tetragonal CaTa₃H₆ in P4̄m2, tetragonal by r2SCAN -> volume 9.8 Å³ per atom